{"compound": "Ba2In2Si3O10S", "space_group": "Pca21, No. 29", "method": "r2SCAN", "crystal density [g/cm³]": 4.80, "ΔE vs. competing phases [meV/atom]": -8, "cohesive energy Ec [eV per atom]": 5.76, "measured": "Ba2In2Si3O10S (orthorhombic): density 4.837 g/cm³ (calculated from X-ray cell)"}
{"compound": "ordered SrGa0.5Al0.5", "space_group": "R3m, No. 160", "method": "r²SCAN+rVV10", "crystal density [g/cm³]": 3.22, "cohesive energy Ec [eV per atom]": 3.04}
{"compound": "CaMg3O4", "space_group": "Cmmm", "method": "r2SCAN", "crystal density [g/cm³]": 3.51, "ΔE vs. competing phases [meV/atom]": 97, "cohesive energy Ec [eV per atom]": 5.26}
{"compound": "InGaW3O12", "space_group": "P213, No. 198", "method": "PBEsol", "crystal density [g/cm³]": 4.96, "ΔE vs. competing phases [meV/atom]": 57}